Calculated properties

Crystal & Symmetry & Functional & 400–700 nm absorption cross section per volume of a sphere in water in the small-particle limit [μm²/μm³] & 700–1350 nm absorption cross section per volume of a sphere in water in the small-particle limit [μm²/μm³] \\
\hline
MnNiZn2 & Fm-3m & r2SCAN & 20 & 8.3 \\